## interstitial O near the interface of amorphous Al2O3 on amorphous InGa3Zn2O8, 1.2 Å into the amorphous Al2O3 from interface 2, bonded to 1 Ga + 1 O + 1 Zn at charge +2, bonded to 2 Al + 1 Zn at charge -2
TASK results
remark: one site in one model; one charge is only metastable; the glass itself may hold the carrier; not converged with the cell's size; its depth differs with its charge; the same calculation in HSE06 missed its lab check
trap energy ET − EV for the +1/0 transition, with respect to the a-InGa3Zn2O8 valence band: -0.29 eV